Computed values

formula & space group & theory & result \\
\hline
TiWMoMn & F-43m & r²SCAN & sizes of spin moments (with spin-orbit coupling, Ti) 0.44 μB; sizes of spin moments (with spin-orbit coupling, W) 0.34 μB; sizes of spin moments (with spin-orbit coupling, Mo) 0.20 μB; sizes of spin moments (with spin-orbit coupling, Mn) 1.59 μB; net spin moment (with spin-orbit coupling) 0.75 μB per formula unit \\
FrAgPaS$_3$ & Cmcm & r2SCAN+rVV10 & sizes of spin moments (with spin-orbit coupling, Pa) 0.86 μB \\
YbCo2 & Fd-3m & r²SCAN & sizes of spin moments (with spin-orbit coupling, Co) 1.70 μB; net spin moment (with spin-orbit coupling) 2.89 μB per formula unit \\
EuIBr & Pnma & r2SCAN+rVV10 & sizes of spin moments (with spin-orbit coupling, Eu) 6.89 μB; net spin moment (with spin-orbit coupling) 6.98 μB per formula unit \\
NiRu3Ir12 & P4/mmm & r²SCAN & sizes of spin moments (with spin-orbit coupling, Ni) 0.56 μB \\
Mg3PuN4 & P2/c & r²SCAN & sizes of spin moments (with spin-orbit coupling, Pu) 2.00 μB \\
RhHf$_3$S$_6$ & R$\bar{3}$ & r²SCAN & sizes of spin moments (with spin-orbit coupling, Rh) 0.70 μB \\
PbCo(SeO$_3$)$_2$ & Pna2$_1$ & r2SCAN+U & sizes of spin moments (with spin-orbit coupling, Co) 2.60 μB \\
Rb$_4$CuHg$_3$F$_{12}$ & I4/mmm & r2SCAN+U & sizes of spin moments (with spin-orbit coupling, Cu) 0.79 μB; net spin moment (with spin-orbit coupling) 1.00 μB per formula unit \\
K2AcNpS4 & P2/m & r2SCAN+rVV10 & sizes of spin moments (with spin-orbit coupling, Np) 3.55 μB \\
Na$_2$SrPuO$_4$ & P2/m & r²SCAN & sizes of spin moments (with spin-orbit coupling, Pu) 3.35 μB \\
Gd$_3$YAu$_4$ & Pmm2 & r²SCAN & sizes of spin moments (with spin-orbit coupling, Gd) 7.10 μB \\